Calculated properties

the dissociation of adsorbed Ti(NH) into adsorbed Ti and adsorbed NH on the mixed N/Ti-terminated TiN(100) surface was studied in rev-vdW-DF2, where its Ti-N distance in the transition state (breaking bond) equals 4.05 Å, its magnitude of the transition state's imaginary frequency (rigid slab) equals 79 cm-1, its net Bader charge on the adsorbate in the transition state equals -0.27 e and its zero-point correction to the forward barrier equals 0.01 eV.